| Formula | Space group | Case | Theory | Remark | Result |
|---|---|---|---|---|---|
| MoSe6W | P4/mmm | under 4 GPa pressure | GGA-PBEsol | doubtful | N(E) within ~0.2 eV of E_F 0.648 states/eV per atom |
| Cu2Pt | Immm | - | GGA-PBEsol | - | N(E) within ~0.2 eV of E_F 0.431 states/eV per atom; average electron speed at the Fermi level 6.237 10⁵ m/s |
| S4VW | P-6m2 | - | r²SCAN | - | N(E) within ~0.2 eV of E_F 0.168 states/eV per atom; spin polarization near the Fermi level -71.29 %; largest atomic spin magnetic moment 0.948 Bohr magnetons |
| CNRuTa | Pmm2 | under 4 GPa pressure | GGA-PBEsol | - | N(E) within ~0.2 eV of E_F 0.361 states/eV per atom; average electron speed at the Fermi level 2.719 10⁵ m/s |